{"formula": "PrGaO3 (praseodymium gallium oxide)", "sg": "Pnma, orthorhombic", "xc": "DFT (r2SCAN)", "ρ [g/cm³]": 7.34, "energy above the convex hull of competing phases [meV per atom]": -11, "experimental value": "density 7.399 g/cm³ (perovskite, from unit-cell volume)"}